Within LDA, single-layer α-In2Se3-structured AlInSe3 with atomic planes Se/Al/Se/In/Se from the bottom up (the polar form is the one with its fourfold metal below, in the reversed form with its fourfold metal above, on the polar form's lattice) (remark: not checked against measurements) is found to have an energy relative to the polar form of 19.50 meV per 5-atom cell and an electrostatic potential step (vacuum above minus below) of 1.467 V.